Calculated properties

Li$_2$CdCl$_4$ (No. 74) / hybrid DFT (HSE06) / theoretical direct band gap 5.17 eV
Sr$_3$Ga$_2$P$_4$ (No. 15) / hybrid DFT (HSE06) / theoretical direct band gap 1.87 eV
Bi$_2$SeS$_2$ (No. 166) / hybrid DFT (HSE06) / theoretical direct band gap 1.35 eV
CaSnTe$_2$ (No. 166) / hybrid DFT (HSE06) / theoretical direct band gap 1.54 eV / theoretical band gap including spin-orbit coupling 1.34 eV
SrLaNiRuO$_6$ (No. 8) / hybrid DFT (HSE06) / theoretical direct band gap 2.64 eV
BaZn$_2$O$_3$ (No. 36) / hybrid DFT (HSE06) / theoretical direct band gap 3.54 eV / crystal density 5.81 g/cm^3 / signed distance to the hull of all other phases (positive above) 9 meV atom⁻¹
Cu$_2$ZnSiTe$_2$Se$_2$ (No. 5) / hybrid DFT (HSE06) / theoretical direct band gap 1.58 eV / crystal density 5.43 g/cm^3 / signed distance to the hull of all other phases (positive above) 19 meV atom⁻¹
CdZnGe$_2$P$_4$ (No. 82) / hybrid DFT (HSE06) / theoretical direct band gap 1.91 eV / theoretical band gap including spin-orbit coupling 1.83 eV
CuPdF4 (P21/c) / DFT (r2SCAN) / theoretical direct band gap 0.71 eV
ordered MgTe$_{0.25}$Se$_{0.75}$ (No. 160) / hybrid DFT (HSE06) / theoretical direct band gap 2.43 eV
InGaTe3 (Cc) / hybrid DFT (HSE06) / theoretical direct band gap 1.41 eV / theoretical band gap including spin-orbit coupling 1.20 eV
Cs$_2$PtAs$_2$ (No. 63) / hybrid DFT (HSE06) / theoretical direct band gap 1.87 eV / theoretical band gap including spin-orbit coupling 1.55 eV / crystal density 5.81 g/cm^3 / signed distance to the hull of all other phases (positive above) -52 meV atom⁻¹